Q: What does DFT (r2SCAN) give for geikielite (magnesium titanate)?
A: The clamped-ion permittivity ε∞ computed with the r2SCAN functional is 4.36.

Task: estimate the Boltzmann equation in r2SCAN result for Mn3OF5 in C2/m, monoclinic (remark: without scattering by spins).
Answer: κL,max/κL,min at 300 K (r2SCAN, BTE) 1.37, lattice thermal conductivity along the least conductive direction at 300 K (BTE, r2SCAN) 3.72 W/(m·K) and average lattice thermal conductivity at 300 K (r2SCAN) 4.23 W/(m·K)

Q: What does HSEsol give for chalcopyrite CuBSe2?
A: The net magnetic moment μ is 0.0 μ_B/atom.

Task: estimate the r2SCAN+rVV10 result for In2Sb2C4N2H16S7 in C2/c, monoclinic.
Answer: net magnetic moment μ 0.0 μ_B/atom

Q: What does DFT (r2SCAN) give for Sr3Sc4O9 in R3, rhombohedral?
A: The signed distance to the hull of all other phases (positive above) is 27 meV atom⁻¹ and the E_coh per atom is 6.48 eV/atom.

Q: What does r2SCAN+rVV10 give for SbSe in P-3m1?
A: The mean atomic volume is 28 Å³/atom.

Task: estimate the r2SCAN+rVV10 result for silver orthoborate (Ag3BO3) in R-3c, rhombohedral.
Answer: crystallographic density Dx 6.85 g/cm³, signed distance to the hull of all other phases (positive above) 2 meV atom⁻¹ and E_coh per atom 4.50 eV/atom

Q: What does r2SCAN+rVV10 give for Sc4O (110) in Cmce, orthorhombic?
A: The work function φ is 3.4 eV.